In2Ga2Se3Te (P1), neutral Se-on-Te antisite, under +1% of biaxial strain in the (100) plane (on the ordered crystal's own axes), 32-atom cell, from the pure elements
functional: rev-vdW-DF2
remark: doubtful: it includes the strain energy of another functional's geometry
defect formation enthalpy ΔH_f: -0.45 eV